SnZn$_{4}$GeSi$_{2}$N$_{8}$ [P1] by GGA-PBE → V/N 11.6 A^3/atom
Hg$_{2}$MgTe$_{3}$ [I$\bar{4}$m2], ε_[110] = -0.8%, uniaxial by r2SCAN meta-GGA → V/N 34.9 A^3/atom
SnTiS$_{4}$ [P3m1] by PBE+D3(BJ) (remark: without LO-TO splitting) → maximum zone-center phonon frequency (no LO-TO splitting) 372 cm^-1
NiPtFeMn [Pmmm] by GGA-PBEsol (remark: not the ground state) → longest Fe–X distance (X = first-shell neighbor) 2.581 Å